Calculated properties

crystal & symmetry & case & method & remark & formation energy [eV] \\
\hline
ScMnFe4 & F-43m & neutral Sc-on-Fe antisite, 24-atom cell, from the pure elements & hybrid DFT (HSE06) & doubtful: it includes the strain energy of another functional's geometry & 1.21 \\
Cd4Zn3Se2Te5 & R3m & neutral Cd vacancy (next to 1 Se and 3 Te), 42-atom cell, from the pure elements & PET-OMat-S+D3(BJ) (machine-learned potential) & - & 1.73 \\
Mg2Ir5CoB2 & P4/mbm, no. 127 & neutral H at an interstitial site, 40-atom supercell, referenced to the pure elements & N12 & doubtful: it includes the strain energy of another functional's geometry & 0.19 \\
MgZn3O4 & Cc, no. 9 & neutral interstitial Zn, 32-atom supercell, referenced to the pure elements & hybrid DFT (HSE06) & doubtful: it includes the strain energy of another functional's geometry & 4.44 \\